DFT results

When a ferroelectric o-phase (Pca21) Hf0.5Zr0.5O2 (001) layer between two grounded N-terminated NbN (111) contacts (8 cation planes thick, ordered alloy, rock-salt NbN strained to fit the film, abrupt single-domain model, polarization counted from cubic fluorite, at the interface that the polarization points away from) is calculated with r2SCAN+rVV10 (remark: not checked against measurements; an electrode reconstructed; the film reconstructed here), the density of atomic contacts across the interface between film-side Hf and electrode-side Nb is 6.3 per nm², the minimum distance between Hf in the film and Nb in the electrode is 3.57 Å and the average Hf(film)–Nb(electrode) bond length is 3.78 Å.